DFT results

[r2SCAN] BaPtIn2 in Cmcm: ρλ along the worst axis = 23.7 ×10⁻¹⁶ Ω m²
[r2SCAN] MgAu3Zn3 in R-3: ρλ along the worst axis = 16.7 ×10⁻¹⁶ Ω m²
[r2SCAN] Ti4InC2Te in P-6m2: ρλ along the worst axis = 78.3 ×10⁻¹⁶ Ω m²
[r2SCAN] Nb3W2Mo4 in P-3m1: ρλ along the worst axis = 10.0 ×10⁻¹⁶ Ω m²
[r2SCAN] ZrRu4Si2 in Pnma: ρλ along the worst axis = 102 ×10⁻¹⁶ Ω m²
[r2SCAN] Sc2Ni2Ga3 in C2/m: ρλ along the worst axis = 25.7 ×10⁻¹⁶ Ω m²
[r2SCAN] NiZn15 in P-6m2: ρλ along the worst axis = 13.5 ×10⁻¹⁶ Ω m²
[r2SCAN] YAg6Ge2 in P4/mmm: ρλ along the worst axis = 17.1 ×10⁻¹⁶ Ω m²
[r2SCAN] Sc2InN in P6_3/mmc: ρλ along the worst axis = 53.7 ×10⁻¹⁶ Ω m²
[r²SCAN+U+rVV10] SrAg2MnBr8 in P2/m: ρλ along the worst axis = 254 ×10⁻¹⁶ Ω m², degree of spin polarization of the current = 99 %
[r2SCAN] Ba2Au3In4Sb in P-4m2: ρλ along the worst axis = 97.9 ×10⁻¹⁶ Ω m²
[r2SCAN] Pd6Ge2Sb in P-62m: ρλ along the worst axis = 23.9 ×10⁻¹⁶ Ω m²
[r2SCAN] Y2Pd3AgGe4 in P-4m2: ρλ along the worst axis = 16.4 ×10⁻¹⁶ Ω m²
[r2SCAN] Sc2ZrP2 in P4/mbm: ρλ along the worst axis = 28.3 ×10⁻¹⁶ Ω m²
[r2SCAN] V12Sn3P in Pmmm: ρλ along the worst axis = 32.0 ×10⁻¹⁶ Ω m²
[r2SCAN] Ba2Ag5In4 in Fmmm: ρλ along the worst axis = 25.5 ×10⁻¹⁶ Ω m²
[r2SCAN] Ca2Au3Zn in Cm: ρλ along the worst axis = 16.5 ×10⁻¹⁶ Ω m²
[r2SCAN] Cu7Ag in Pmmm: ρλ along the worst axis = 7.86 ×10⁻¹⁶ Ω m²
[r2SCAN] RhPdBi in P4/nmm: ρλ along the worst axis = 47.4 ×10⁻¹⁶ Ω m²
[r²SCAN+rVV10] Rh3Au2Bi8 in Cmmm: ρλ along the worst axis = 19.0 ×10⁻¹⁶ Ω m²
[r2SCAN] Sr4In2Ga in R-3m: ρλ along the worst axis = 59.4 ×10⁻¹⁶ Ω m², degree of spin polarization of the current = -96 %
[r2SCAN] CuZn5 in Pmma: ρλ along the worst axis = 11.5 ×10⁻¹⁶ Ω m²
[r2SCAN] LaMg6In4 in P-6m2: ρλ along the worst axis = 27.7 ×10⁻¹⁶ Ω m²
[r2SCAN] Zr2Nb3W in R-3m: ρλ along the worst axis = 8.48 ×10⁻¹⁶ Ω m²
[r2SCAN] LaCuSiN in P4/nmm: ρλ along the worst axis = 45.1 ×10⁻¹⁶ Ω m²
[r2SCAN] NbNiAu in C2/m: ρλ along the worst axis = 20.0 ×10⁻¹⁶ Ω m²
[r2SCAN] Sc3GaO in P6_3/mmc: ρλ along the worst axis = 22.6 ×10⁻¹⁶ Ω m², degree of spin polarization of the current = 15 %
[r²SCAN+rVV10] cobalt monosulfide (CoS) in P4/nmm: ρλ along the worst axis = 335 ×10⁻¹⁶ Ω m²
[r2SCAN] Ba2Pd3Ga4Sn in P-4m2: ρλ along the worst axis = 46.4 ×10⁻¹⁶ Ω m²
[r2SCAN] AuNpN in P4/nmm: ρλ along the worst axis = 228 ×10⁻¹⁶ Ω m², degree of spin polarization of the current = 61 %
[r2SCAN] Ti2FeRu4RhB2 in P2/m: ρλ along the worst axis = 30.7 ×10⁻¹⁶ Ω m², degree of spin polarization of the current = 1 %
[r2SCAN] La2Ni5C3 in P4/mbm: ρλ along the worst axis = 79.0 ×10⁻¹⁶ Ω m²